First-principles data

r2SCAN+U gives CoZnP2O7 [P2_1/c] a Bader partial charge averaged over Zn sites of 1.46 e, a Bader partial charge averaged over Co sites of 1.51 e, a Bader partial charge averaged over P sites of 3.89 e and a Bader partial charge averaged over O sites of -1.54 e.

r²SCAN predicts that Ga5Pd3Y2 [Ibam] has a L* (CIELAB colour) of 75, a CIE 1976 a* coordinate of 4, a CIELAB b* of 6 and a CIE 1976 a,b chroma of 7.